Calculated properties

At the ωB97X-D3(BJ) level, gaseous Zr(NHtBu)(OMe)3 (name: (tert-butylamido)trimethoxozirconium) shows a Hirshfeld charge on Zr of 0.80 e, a Hirshfeld charge of the NHtBu ligand of -0.13 e, a lowest charge on any coordinated methoxy group from Hirshfeld population analysis of -0.23 e and a most positive Hirshfeld (stockholder) charge on a coordinated methoxy group of -0.21 e.